DFT results

Formula & Symmetry & System & Functional & Remark & ¹H A-tensor principal component of least magnitude [MHz] & ¹H A-tensor principal component of second-largest magnitude [MHz] & ¹H HFC A$_{zz}$ (principal value of largest magnitude) [MHz] \\
\hline
theta-aluminium oxide & - & interstitial H atom neighboring N on the O site, charge +1, spin 1/2, on the O site with 3 Al at a mean 1.79 Å, about C1 symmetry, nucleus: H with 1 O at 1.07 Å, part of the defect, 3.15 Å from the atom with the most spin & HSE06 & this charge is never the stable one & -2.03 & -2.14 & 4.45 \\
hafnium dioxide & Pca2$_{1}$ & interstitial H atom neighboring C on the O site, charge 0, spin 1/2, on the O site with 3 Hf at a mean 2.10 Å, about C1 symmetry, nucleus: H with 1 C at 1.10 Å and 3 Hf at 2.41 to 2.55 Å, part of the defect, 1.1 Å from the atom with the most spin & HSE06 & this charge is never the stable one; the electron may be partly the host's own & 13.0 & -18.4 & -50.4 \\